Computed values

Calculations on the (2 0 1) facet of pyrophosphoryl fluoride (P2O3F4) [No. 54] with r2SCAN+rVV10 yield a surface energy of 0.17 J/m2. With r²SCAN, we obtain for the (10-10) surface of Pt2In3 [P-3m1] a surface energy of 1.02 J/m2. Calculations on the (1 1 -1) facet of alpha-lithium aluminum hydride with r²SCAN (remark: perhaps lowered by a distortion) yield a surface energy of 0.22 J/m2. Calculations on the (0 0 1) facet of Mn4Co5Ga [No. 123] with r²SCAN yield a surface energy of 2.01 J/m2. With r²SCAN, we obtain for the (1 1 1) facet of elpasolite K2LiAlF6 a surface energy of 0.48 J/m2. Calculations on the (1 1 2) facet of HfVW [No. 74] with r²SCAN yield a surface energy of 2.79 J/m2. With r²SCAN, we obtain for the (1 0 1) facet of ErPtSi [No. 62] a surface energy of 1.35 J/m2. Calculations on the (0 1 1) facet of RbCuZrS3 [No. 63] with r²SCAN yield a surface energy of 0.47 J/m2. With r²SCAN, we obtain for the (1 0 -1) facet of ordered In0.75Al0.25N [No. 8] a surface energy of 1.55 J/m2. With r²SCAN, we obtain for the (11-20) surface of Ba3MgTaNbO9 [P3m1] a surface energy of 1.23 J/m2. Calculations on the (1 0 -1) facet of Ti2SnO6 [No. 12] with r²SCAN yield a surface energy of 0.94 J/m2. Calculations on the (1 1 1) facet of phosphoryl dibromide fluoride (POBr2F) [No. 14] with r2SCAN+rVV10 (remark: perhaps lowered by a distortion) yield a surface energy of 0.11 J/m2. With r²SCAN, we obtain for the (0001) facet of TlCrS2 [No. 160] a surface energy of 0.15 J/m2. Calculations on the (100) surface of tetragonal InTe [I4/mcm] with r²SCAN yield a surface energy of 0.16 J/m2. Calculations on the (1 1 2) facet of CaAu2Cd5 [No. 71] with r²SCAN yield a surface energy of 0.69 J/m2. Calculations on the (3 3 1) facet of NaCaP [No. 216] with r2SCAN+rVV10 (remark: may be polar) yield a surface energy of 0.73 J/m2.